optB88-vdW//rev-vdW-DF2 predicts that the splitting of surface-bound Si₃H₈ into adsorbed SiH₃SiHSiH₃ and one hydrogen adatom on the silicon-terminated (111) face of CoSi₂ precovered with 9.0 chlorine atoms per square nanometer (cell cross-section 1.12 nm^2) (remark: the same calculation in rev-vdW-DF2 missed its lab check on clean surfaces' barriers; the surface itself rearranges; the layer rearranges into a higher form than its reference, and a lower one may exist; may include a further rebuilding of the surface) has an activation barrier relative to the adsorbed reactant of 2.28 eV, a reverse reaction barrier with respect to separately adsorbed products of 1.01 eV and a saddle-point energy with respect to the gaseous reactant of 1.76 eV.
optB88-vdW//rev-vdW-DF2 gives the reaction AlH3Cl* → AlH2Cl* + H* on Al-terminated D023-ZrAl3(110) (remark: the same calculation in rev-vdW-DF2 missed its lab check) an activation barrier relative to the adsorbed reactant of 0.07 eV.
optB88-vdW//rev-vdW-DF2 predicts that the reaction Cu(hfac)2* → Cu(CF3C(O)CC(CF3)O)(hfac)* + H* on Al-terminated θ-CuAl2(001) precovered with 2.7 C2H5 per nm² (1.83 nm² cell, hfac: hexafluoroacetylacetonate) (remark: the same calculation in rev-vdW-DF2 missed its lab check on clean surfaces' barriers; the surface itself rearranges; it may split as it lands; a lower path, on which other bonds change too, may exist; further bonds break past the saddle) has an activation barrier relative to the adsorbed reactant of 2.85 eV.
optB88-vdW//rev-vdW-DF2 predicts that dissociation of adsorbed CH₃C(O)CHC(CH₂)O into CH₃CCHC(CH₂)O* and O* on Al-terminated Ni₂Al₃(101̄1) (remark: the same calculation in rev-vdW-DF2 missed its lab check) has an activation barrier relative to the adsorbed reactant of 0.44 eV.